Simulation summary

At the r2SCAN+rVV10 level, a shorted capacitor of tetragonal (P4mm) PbTiO3 (001) on SrO-ended SrRuO3(001) and under Pt(001) (17 cation planes thick, ending in TiO2, cubic perovskite SrRuO3 and fcc Pt strained to fit the film, abrupt single-domain model, polarized away from the top interface) (remark: not checked against measurements; carriers spilled into the film in r2SCAN+rVV10, so barriers and fields reflect a pinned band edge, not the interface) shows an internal electric field along the film normal (positive along the polarization) of -3.3 MV/cm.
According to PBEsol on r2SCAN+rVV10 geometries, a shorted capacitor of polar (Pca21) Hf0.5Zr0.5O2 (111) between Pt(111) electrodes (6 cation planes thick, ordered alloy, fcc Pt strained to fit the film, abrupt single-domain model, polarization counted from cubic fluorite, with Nb in place of all the outermost cations and 1/2 O added for each outermost cation at its top interface, polarized away from the top interface) (remark: not checked against measurements; an electrode reconstructed) has an internal electric field along the film normal (positive along the polarization) of 2.6 MV/cm.
At the TASK on r2SCAN+rVV10 geometries level, a shorted capacitor of polar (Pca21) Hf0.5Zr0.5O2 (001) between O-ended RuO2(100) electrodes (8 cation planes thick, ordered alloy, rutile RuO2 strained to fit the film, abrupt single-domain model, polarization counted from cubic fluorite, with 1/2 O removed for each outermost cation at its top interface, polarized away from the top interface) (remark: not checked against measurements; sensitive to spin) shows an internal electric field along the film normal (positive along the polarization) of -2.0 MV/cm.
At the r2SCAN+rVV10 level, a wurtzite-phase AlN(0001) layer between two platinum (111) contacts held at the same potential (8 cation planes thick, fcc Pt strained to fit the film, abrupt single-domain model, with 1/3 N removed and 1/3 O added for each outermost cation at its top interface, polarized toward the top interface) (remark: not checked against measurements; an electrode reconstructed) shows an internal electric field along the film normal (positive along the polarization) of -4.6 MV/cm.
At the RPBE on r2SCAN+rVV10 geometries level, a shorted capacitor of wurtzite Al0.67Sc0.33N (0001) between Mo(110) electrodes (8 cation planes thick, ordered alloy with zigzag chains of the rarer cation, bcc Mo strained to fit the film, abrupt single-domain model, with 1 N removed and 1 O added for each outermost cation at its top interface, polarized away from the top interface) (remark: not checked against measurements) shows an internal electric field along the film normal (positive along the polarization) of 2.5 MV/cm.
According to r2SCAN+rVV10, a polar tetragonal (P4mm) PbZr0.5Ti0.5O3(001) slab between the (001) faces of two short-circuited iridium electrodes (17 cation planes thick, ending in PbO, ordered alloy, fcc Ir strained to fit the film, abrupt single-domain model) (remark: not checked against measurements) has an internal electric field along the film normal (positive along the polarization) of 0.3 MV/cm.
According to r2SCAN+rVV10, a polar o-phase (Pca21) Hf0.5Zr0.5O2 (001) layer between two grounded Ni (001) contacts (8 cation planes thick, ordered alloy, fcc Ni strained to fit the film, abrupt single-domain model, polarization counted from cubic fluorite) (remark: not checked against measurements) has an internal electric field along the film normal (positive along the polarization) of 2.5 MV/cm.
At the r2SCAN+rVV10 level, a short-circuited capacitor of tetragonal P4mm BaTiO3 (001) between a SrO-terminated SrRuO3(001) bottom electrode and a Pd(001) top electrode (17 cation planes thick, ending in TiO2, cubic perovskite SrRuO3 and fcc Pd strained to fit the film, abrupt single-domain model, polarized away from the top interface, reached by spontaneous reversal from the opposite polarity) (remark: not checked against measurements; sensitive to spin; a band edge is near the Fermi level in r2SCAN+rVV10, so carriers may spill into the film) shows an internal electric field along the film normal (positive along the polarization) of -0.9 MV/cm.
According to r2SCAN+rVV10, a shorted capacitor of polar (Pca21) Hf0.5Zr0.5O2 (111) between Ru(0001) electrodes (6 cation planes thick, ordered alloy, hcp Ru strained to fit the film, abrupt single-domain model, polarization counted from cubic fluorite, with Zn in place of all the outermost cations and 1 O removed for each outermost cation at its top interface, polarized away from the top interface) (remark: not checked against measurements) has an internal electric field along the film normal (positive along the polarization) of -6.8 MV/cm.
At the LDA on r2SCAN+rVV10 geometries level, a shorted capacitor of wurtzite Zn0.67Mg0.33O (0001) between Hf-ended HfN(111) electrodes (8 cation planes thick, ordered alloy with zigzag chains of the rarer cation, rock-salt HfN strained to fit the film, single domain) (remark: not checked against measurements; an interface reacted; carriers spilled into the film in r2SCAN+rVV10, so barriers and fields reflect a pinned band edge, not the interface) shows an internal electric field along the film normal (positive along the polarization) of -4.0 MV/cm.
According to TASK on r2SCAN+rVV10 geometries, a polar o-phase (Pca21) Hf0.5Zr0.5O2 (111) layer between two grounded Rh (111) contacts (6 cation planes thick, ordered alloy, fcc Rh strained to fit the film, abrupt single-domain model, polarization counted from cubic fluorite, with 1 O added for each outermost cation at its top interface, polarized toward the top interface) (remark: not checked against measurements) has an internal electric field along the film normal (positive along the polarization) of 6.2 MV/cm.
According to PBEsol on r2SCAN+rVV10 geometries, a wurtzite-phase Al0.67Sc0.33N(0001) layer between two platinum (111) contacts held at the same potential (8 cation planes thick, ordered alloy with zigzag chains of the rarer cation, fcc Pt strained to fit the film, abrupt single-domain model, with Ta in place of the metal of the electrode's first plane at its top interface, polarized toward the top interface) (remark: not checked against measurements; an electrode reconstructed) has an internal electric field along the film normal (positive along the polarization) of -0.3 MV/cm.